Bi0.25Gd1.75Sn2O7 [No. 227], substitutionally disordered alloy by r2SCAN => average sphere-integrated spin moment magnitude per Gd atom 6.85 Bohr magnetons
Ge0.133Hg0.867Te [No. 216], substitutionally disordered alloy by HSE06 (remark: The cell didn't keep the structure that is given, since its atoms lie 0.42 Å (rms) from their sites and it was strained by 5%, so its values are those of a distorted form) => theoretical band gap 0.5 eV
barium neodymium manganese oxide BaNd2Mn2O7 [No. 139] by r²SCAN+U => shortest Mn–O bond length 1.96 Å, shortest Nd–O bond length 2.30 Å, shortest Ba–O bond length 2.76 Å
Ti-Co-Pd compound Ti2CoPd [No. 123], (001) surface, Pd-terminated, with Ti beneath by r2SCAN => work function φ 4.4 eV
palladium boride Pd13B2 [No. 2], (-212) surface, Pd13B2-terminated, with Pd13B2 beneath by r2SCAN => direction-averaged surface stress (tensile positive) 2.4 N/m
calcium gallium selenide CaGa2Se4 [No. 97], Se(Ga) by r²SCAN+rVV10 with HSE06 band edges (remark: further charges may be stable) => triple donor level (3+/2+) above E_v 0.02 eV, triple donor level (3+/2+) below E_c 2.61 eV, double donor level (2+/+) above E_v 0.03 eV, double donor level (2+/+) below E_c 2.59 eV, acceptor level (0/-) above E_v 1.45 eV, acceptor level (0/-) below E_c 1.18 eV
delafossite AgScO2 [R-3m], interstitial Ag, in equilibrium with the phases into which the crystal would decompose by r²SCAN with HSE06 band edges => defect formation energy E^f for a mid-gap Fermi level 2.33 eV
α-quartz SiO2 [P3221], B on Si's site next to Ga on Si's site by r2SCAN => binding energy of the complex for B(Si)⁰ + Ga(Si)⁻ ⇌ (B(Si)-Ga(Si))⁻ (> 0 is attractive) 0.68 eV, binding energy of the complex for B(Si)⁻ + Ga(Si)⁻ ⇌ (B(Si)-Ga(Si))²⁻ (> 0 is attractive) -0.98 eV
zirconium silicide Zr5Si4 [No. 92], (101) surface, terminated by 2 Si, with Zr beneath by r2SCAN => surface energy γ 1.9 J/m^2
Sr3AlSb3 [Cmce], Al vacancy by r²SCAN+rVV10 with HSE06 band edges (remark: further charges may be stable) => zero-phonon line for electron capture in charge state -1 0.61 eV, relaxation energy E_rel (electron capture, initial charge -1) 0.12 eV, peak emission energy E_em for electron capture at charge -1 (if radiative) 0.49 eV, FWHM at 300 K of the luminescence from electron capture by a centre of charge -1 0.19 eV
rhodium arsenide RhAs2 [No. 14], Ge(As), lattice site 4e (0.16, 0.13, 0.82), growth environment where the defect forms most readily by r²SCAN with HSE06 band edges => defect formation energy E^f for a mid-gap Fermi level 0.14 eV
C15 Laves phase TaV2, (311) surface, Ta-terminated, with 3 V beneath and, on the other side, V-terminated, with Ta beneath by r2SCAN => averaged surface energy E_surf 2.87 J/m^2, average tensile surface stress (τ_11 + τ_22)/2 2.9 N/m
calcium nickel cobalt fluoride CaNiCoF6 [No. 102], (001) surface, terminated by 2 F, with Co beneath, from the bulk band edges by HSE06 => E_vac − E_CBM 1.6 eV
wurtz-stannite Ag2CdSiS4, S(Cd) by r²SCAN with HSE06 band edges (remark: further charges may be stable) => zero-phonon line for electron capture in charge state -1 0.85 eV, relaxation energy E_rel (electron capture, initial charge -1) 0.54 eV, average phonon energy for electron capture in charge state -1 31 meV, classical barrier for electron capture by multiphonon emission at a center of charge -1 0.04 eV
terbium copper sulfide TbCuS2 [No. 14], (001) surface, terminated by a half-occupied layer of S, with Cu beneath, from the bulk band edges by HSE06 (remark: 4f levels left out) => E_vac − E_CBM 3.8 eV
barium titanium sulfide Ba2TiS4 [No. 11], S(i) by r²SCAN+rVV10 with HSE06 band edges => transition level (2+/0) above E_v 0.28 eV, transition level (2+/0) below E_c 3.02 eV, transition level (0/2-) above E_v 2.64 eV, transition level (0/2-) below E_c 0.66 eV